DFT results

bare α-quartz SiO2(0001), closed by siloxane bridges, band of the antisymmetric Si-O stretch of O bonded to Hf and two Si (the higher in wavenumber of 2 such; one mode per cell) at the reacting site after the step HfCl4 → HfCl3* + Cl*, 1.4 nm² cell / rev-vdW-DF2 (remark: not checked against measurements; the product may have lower forms) / integrated IR absorption intensity per cell, polarised along the surface normal: 26 km/mol
low-density amorphous InGaZnO₄ (5.24 g/cm³), O atom (bonded to 1 In, 1 Ga and 2 Zn at 1.86 to 2.22 Å), defect-free, melt-quenched sample 2 / LAK on r2SCAN geometries (remark: such values missed their lab check; a learned potential made the glass) / ¹⁷O QCC (C_Q): -3.46 MHz
noncentrosymmetric orthorhombic Pca2₁ polymorph of HfO₂, (111) orientation, -2% biaxial strain, uniform P reversal, SA pathway (O across the cation planes) via Pbcm / HSE06 on r2SCAN+rVV10 geometries (remark: not checked against measurements) / ferroelectric switching barrier: 179.3 meV per formula unit
interstitial oxygen in amorphous indium gallium zinc oxide (In:Ga:Zn = 2:1:2), at a site where it rests at charge 0 as a peroxide ion, with O bonded to Ga at 1.93 Å, In at 2.32 Å, In at 2.50 Å, and O bonded to Ga at 1.99 Å, Zn at 2.05 Å / HSE06 (relaxed in HSE06) (remark: a learned potential made the glass; not checked against measurements, and a related check on crystals missed; the RPA puts such levels lower in energy; one site in one model; includes a lasting rearrangement of the glass) / (0/−2) transition level below the conduction band: 0.71 eV
the reaction Mo(NH2)(CO)2* → Mo(NH2)(CO)* + CO* on Mo/N-terminated β-Mo2N(001) / rev-vdW-DF2 / d(Mo–C) at the transition state for the bond being cleaved: 2.46 Å / abs(ν_imag) at the TS, rigid slab: 33 cm⁻¹ / q_ads(TS), net Bader charge: -1.61 e / ZPE correction to the forward barrier: 0.02 eV
F⁺ fragment ion production via e⁻ + ZrF₃Cl → ZrF₂Cl + F⁺ + 2e⁻ in the gas phase / r2SCAN-D4//ωB97X-D3(BJ) (remark: not checked against measurements) / 0 K thermochemical limit for the reaction: 24.17 eV
the intrinsic stacking fault on (111) in a random zinc-blende ZnSe0.5S0.5 alloy, without segregation / DFT-r2SCAN (remark: this method missed its lab check) / fault energy: 15.1 mJ/m²
N_O in amorphous In-Ga oxide (In:Ga = 2:1), relative to half a molecule each of N₂ and O₂, electron chemical potential at the CBM, O site with original nearest neighbours Ga at 1.85, 1.87 Å and In at 2.30 Å / DD-PBE0 (remark: a learned potential made the glass; not checked against measurements, and a related check on crystals missed; one site in one model; may include the glass's own relaxation) / formation energy in charge state +1: 5.50 eV / formation energy in charge state -1: 3.86 eV
clean Ru(0001) surface, reaction RuCp2 → C10H9Ru* + H* (by C-H scission; RuCp2 = bis(cyclopentadienyl)ruthenium) at a full inhibitor layer of (dimethylamino)trimethylsilane (bound by SiMe3(NMe2) → SiC5H14N* + ½ H2; 1.9 per nm²), lateral cell area: 1.57 nm² / r2SCAN+rVV10 (remark: an unconfirmed saddle; the inhibitors move aside, over an unknown barrier) / interatomic distance between the reacting carbon and hydrogen atoms at the transition state: 1.46 Å / interatomic distance between the reacting hydrogen and ruthenium atoms at the transition state: 1.68 Å / interatomic distance between the reacting carbon and ruthenium atoms at the transition state: 2.49 Å
Si(111) with a single hydrogen atom chemisorbed on each first-layer silicon atom, etch step (*Si)GeH2F + H(g) → *Si• + GeH3F(g) (H• breaking the last Ge-Si back bond, from the Ge side), periodic slab with a lateral area of 1.15 nm² / r2SCAN+rVV10 (remark: its k-points omit Γ, so the gap may be too wide) / slab HOMO energy vs. vacuum before the reaction step: -5.24 eV / slab LUMO energy vs. vacuum before the reaction step: -3.81 eV / E_HOMO of the reacted slab (E_vac = 0, any gas product removed): -5.06 eV / E_LUMO of the reacted slab (E_vac = 0, any gas product removed): -3.95 eV
gas-phase dissociative electron attachment e⁻ + GeMe3(CH2Ph) → GeMe3 + CH2Ph⁻ / PBE0-D3(BJ)//ωB97X-D3(BJ) (remark: not checked against measurements) / 0 K thermochemical limit for the reaction: 2.05 eV
2H-molybdenum diselenide, substitutional hafnium impurity at the molybdenum site / r2SCAN+rVV10 with HSE06 band edges (remark: spin-orbit coupling matters here, and is left out; less sure for a partly filled d or f shell; a lower state may be missing) / (0/−1) acceptor level above the valence band: 0.33 eV / (0/−1) acceptor level below the conduction band: 1.06 eV
β-Si3N4(0001) with 6.0 OH and 6.0 NH per nm², HfCl4 adsorbed, 1.50 nm² cell / optB88-vdW//r2SCAN+rVV10 (remark: not checked against measurements; includes a surface proton's move; the slab has a lower form) / molecular adsorption energy, E(surface + molecule) − E(surface) − E(molecule): -1.51 eV
CH3COH adsorbed on Rh(111) / rev-vdW-DF2 / net adsorbate charge (Bader partitioning of the electron density): 0.15 e / change in work function due to adsorption of one adsorbate per 1.01 nm²: -0.54 eV / highest unscaled harmonic adsorbate frequency ω_max: 3162 cm⁻¹
the reaction Co(CH2CHCH)(CO)3* → Co(CO)3* + CH2CHCH* on Co(0001) / optB88-vdW//rev-vdW-DF2 (remark: this method puts whole depositions too far uphill; a ligand is bound by another atom than usual) / ΔE_rxn (species adsorbed separately): -0.14 eV
interstitial H near the interface of SiO2 on the polar faces of 4H-SiC, 2.0 Å into the amorphous SiO2 from interface 2, the C face, (000-1), of 4H-SiC against SiO2, bonded to 1 O at charge +1, bonded to 1 C at charge -1, Fermi level at the VBM of 4H-SiC, against H2 molecules / DFT-r2SCAN (remark: one site in one model; the H stays a proton, with its electrons on the stack's own atoms; not checked against measurements) / defect formation energy in charge state 0: 0.50 eV
gaseous Rh(NMe2)2⁺, singlet, cation of: bis(dimethylamido)rhodium / B2GP-PLYP-D3(BJ)//ωB97X-D3(BJ) (remark: a ground state's spin is unsure) / electronic energy difference (triplet minus singlet): -0.07 eV / electronic energy of the S = 2 state with respect to the S = 0 state: 0.11 eV
4H-silicon carbide, silicon self-interstitial, 4H polytype, charge +3, spin 1/2, about C3v symmetry, nucleus: Si with 4 C at 1.83 to 2.06 Å and 1 Si at 2.36 Å, 2.36 Å from the atom with the most spin, mean of 3 alike / PBEsol on HSE06 geometries (remark: this charge is never the stable one) / net unpaired spin inside the atomic Voronoi polyhedron: 0.040 electrons
amorphous Al₂O₃ with 7.2 OH per 100 Å² of surface, reaction O-[C3H7Cl2Si]* + MoO2Cl2 → O-MoOCl2(O[C3H7Cl2Si])* at a full inhibitor layer of trichloro(propyl)silane (bound by Si(nPr)Cl3 + H* → SiC3H7Cl2* + HCl; 2.7 per nm²), 1.11 nm² surface unit cell, gas-phase pressure of 10 Pa / transition-state theory on HSE06-D3(BJ)//r2SCAN+rVV10 (remark: not checked against measurements; an unconfirmed saddle; one patch of a glass that a learned potential made; the product can fall back, so it assumes a further step that takes 1 s; the slab has a lower form; with estimated vibrations) / common logarithm of the net per-site reaction rate in s⁻¹ at 250 °C, competition from other reactions ignored: -4.3 / common logarithm of the net per-site reaction rate in s⁻¹ at 400 °C, competition from other reactions ignored: -5.8 / common logarithm of the net per-site reaction rate in s⁻¹ at 550 °C, competition from other reactions ignored: -7.3
dissociation of Te(SH)₂⁺ into Te(SH) and SH⁺ in the gas phase / ωB97M-V//ωB97X-D3(BJ) (remark: not checked against measurements) / ΔE_diss(0 K): 4.22 eV
the reaction Si2H6* + F* → SiH3SiH2* + HF* on Mo(110) precovered with 7.1 F per nm², 1.12 nm² cell / RPBE//rev-vdW-DF2 (remark: the layer rearranges into a higher form than its reference, and a lower one may exist; an adsorbed state may be short-lived; an adsorbate has partly split) / transition-state energy relative to the separately adsorbed products: 1.68 eV
short-circuited Ru(0001)/HfO₂(001)/Ru(0001) capacitor with a polar Pca2_1 film, 8-cation-plane film, Ru (hcp) strained to match, abrupt contacts, single-domain state, P vs. cubic fluorite / RPBE on r2SCAN+rVV10 geometries (remark: the same calculation in HSE06 missed its lab check; the electrode is strained by up to 6.4%) / electron SBH at the interface on the tail side of the polarization vector: 2.31 eV / Φn (P pointing toward the interface): 2.51 eV / hole SBH at the interface on the tail side of the polarization vector: 2.29 eV / Schottky barrier for holes ΦBp (P toward the contact): 2.09 eV
unsupported 6-cation-layer ZrO₂ (001) slab cleaved from the monoclinic P21/c phase, bare slab subjected to a biaxial strain of +3% / r2SCAN+rVV10 (remark: not checked against measurements) / average bond length d_avg in cation layer 1 from the surface (mean of both sides of the slab): 2.066 Å / average bond length d_avg in cation layer 2 from the surface (mean of both sides of the slab): 2.125 Å / average bond length d_avg in cation layer 3 from the surface (mean of both sides of the slab): 2.147 Å
clean (100)-oriented TiN surface, MoOCl4 adsorbed on a full inhibitor layer of acetic acid (bound by AcOH → C2H3O2* + ½ H2; 5.6 per nm²), less one molecule per cell,, lateral cell area: 1.78 nm² / transition-state theory on r2SCAN+rVV10 (remark: not checked against measurements; with estimated vibrations) / Arrhenius activation energy for molecular desorption (400 °C): 4.01 eV / log₁₀ of the Arrhenius prefactor for desorption of the intact molecule, in s⁻¹, at 400 °C: 18.9 / log10(k_des/s⁻¹) for molecular desorption at 250 °C: -19.8 / log10(k_des/s⁻¹) for molecular desorption at 400 °C: -11.1 / log10(k_des/s⁻¹) for molecular desorption at 550 °C: -5.7
O-covered Ir(111) (0.25 ML, fcc sites, 2×2), surface Ir atom (bonded to 9 Ir, and to 2 C of the adsorbate; 1.0 Å below the adsorbate-free surface's top heavy atom) beside intact adsorbed pyrrole, coverage 0.98 × 10¹⁴ cm⁻² / RPBE ΔSCF on r2SCAN+rVV10 geometries (remark: its lab check passed, but had no case like this; a bond of the surface opens) / BE(Ir 4f7/2) relative to the Fermi edge with single-line experimental calibration: 60.53 eV / Ir 4f7/2 core-level shift with respect to the substrate line: -0.28 eV
gas-phase dissociative ionization e⁻ + Si(NEt2)(OMe)2 → Si(OMe)2⁺ + NEt2 + 2 e⁻ / B2GP-PLYP-D3(BJ)//ωB97X-D3(BJ) (remark: not checked against measurements) / 0 K thermochemical limit for the reaction: 10.36 eV
gas-phase formation of SiH₂ClI and HI from SiH₂I₂ and HCl by protonolysis / r2SCAN-D4//ωB97X-D3(BJ) (remark: the same calculation in ωB97M-V missed its lab check on activation energies) / H(TS) − H(separated reactants) at 298 K on the singlet (S = 0) surface: 126.2 kJ mol⁻¹
a-In–Ga–Zn–O with cation ratio In:Ga:Zn = 3:1:2, Ga atom (neighbours O at 1.82, 1.85 and 1.88 Å; H at 1.59 Å; nearest metal Ga at 2.93 Å; 1.59 Å from the defect) at an O vacancy holding one H (charge +1; as H on metal; the missing O was bonded to 1 In, 1 Ga and 2 Zn; nearest metals Ga at 1.7 Å, In at 2.2 Å, Zn at 2.9 Å, Zn at 3.0 Å and Zn at 3.0 Å) / DFT-r2SCAN (remark: not checked against measurements; a learned potential made the glass; includes a lasting rearrangement of the glass; without the cell's charged background, about 0.2 eV higher per unit of positive charge; with the core hole its sign may differ) / initial-state Ga 1s binding energy relative to the average for gallium in the defect-free film: 0.43 eV / initial-state ΔBE(Ga 1s) vs. the same atom without the defect: 0.38 eV
OSG network (SiCOH) of composition Si₃₀C₁₀O₅₅H₃₀ with a third as many CH3 groups as silicon atoms, one HCl molecule, at the minimum-energy site of one simulation cell, centre 2.72 Å from the closest atom of the guest-free glass, closest contact H···O = 1.79 Å / rev-vdW-DF2 on r2SCAN+rVV10 geometries (remark: not checked against measurements; the glass is a bond-switching model) / solution energy (relative to the free gas, negative if bound): -0.42 eV
the gas-phase dissociative electron attachment e⁻ + SO2Br → SO2 + Br⁻ / B2GP-PLYP-D3(BJ)//ωB97X-D3(BJ) (remark: not checked against measurements) / 0 K thermochemical limit for the reaction: -3.26 eV
Al on S's site in free-standing monolayer 2H-MoS2 / rev-vdW-DF2 (remark: such values missed their lab check) / (+1/0) donor level above the valence band: 0.21 eV / (+1/0) donor level below the conduction band: 1.52 eV / (+1/0) charge transition level relative to the vacuum level: -5.95 eV / (0/−1) acceptor level above the valence band: 1.16 eV / (0/−1) acceptor level below the conduction band: 0.57 eV / (0/-1) charge transition level relative to the vacuum level: -5.00 eV
the gas-phase dissociative electron attachment e⁻ + NEt3 → CH3CH2N(CH2CH2)CH2CH3⁻ + H, parent molecule: triethylamine / PBE0-D3(BJ)//ωB97X-D3(BJ) (remark: not checked against measurements) / 0 K thermochemical limit for the reaction: 3.98 eV